First-principles data

PBEsol gives Zn₂ScSbO₆ (R3) ([0001] axis strained uniaxially by +1.2%) a lowest optical phonon at the zone centre (negative if imaginary) of 96.65 cm⁻¹, a mean electronic relative permittivity of 4.710, a long-wavelength refractive index (mean over directions) of 2.170 and a birefringence (extraordinary less ordinary index) of -0.022. MACE-MPA-0 (machine-learned potential) predicts that GaCdLiTe₃ (Cm) has a lowest optical phonon at the zone centre (negative if imaginary) of 37.52 cm⁻¹.